First-principles data

formula  symmetry  method  energy of formation [eV per atom]
LuNiGe₃  Cmmm, #65  r2SCAN meta-GGA  -0.52
Hf₂S₃  C2/m, #12  r2SCAN meta-GGA  -1.76
FeCo₂Ir  P4/mmm, #123  r2SCAN meta-GGA  -0.07
FrLiAmO₃  Cmcm, #63  r2SCAN meta-GGA  -2.38
PdAg3Zn4  Pmna  r2SCAN meta-GGA  -0.12
LiMg₃(PO₄)(P₂O₇)  Pnma, #62  r2SCAN meta-GGA  -2.77
Dy(NO₃)₃  P2₁/c, #14  r²SCAN+rVV10  -1.10
InUBr₅  C2/c, #15  r²SCAN+U  -1.35
La₂CoAgGa  P4/mmm, #123  r2SCAN meta-GGA  -0.26
Ca₅Al₂Ge₂N₈  Pbcn, #60  r2SCAN meta-GGA  -1.10
Sr₃Cu₃(PO₄)₄  C2/c, #15  r2SCAN meta-GGA  -2.43
Cs4RbK3F8  R-3m  r2SCAN meta-GGA  -2.86
Ag₇InF₁₂  R3̄, #148  r2SCAN meta-GGA  -1.48
CaSbO2Br  P21/m  r2SCAN meta-GGA  -2.16
NbMoCo₆  P6̄m2, #187  r2SCAN meta-GGA  0.05
Hf₃Ni₂Cu₄  P6̄2m, #189  r2SCAN meta-GGA  -0.31
TlPb₂IrO₈  Cmmm, #65  r2SCAN meta-GGA  -0.85
Sc₂CoAgGa₄  Amm2, #38  r2SCAN meta-GGA  -0.43
TlCdCrF6  Imma  r²SCAN+U  -2.62
Pt2Cu3Au3  Immm  r2SCAN meta-GGA  -0.06
RaGdF₅  C2/c, #15  r2SCAN meta-GGA  -4.29
Y₂IrAu₃Ga₄  P4̄m2, #115  r2SCAN meta-GGA  -0.68
Ti2VO3(PO4)  P1  r²SCAN+U  -2.84
V5Ni7  C2/m  r2SCAN meta-GGA  -0.18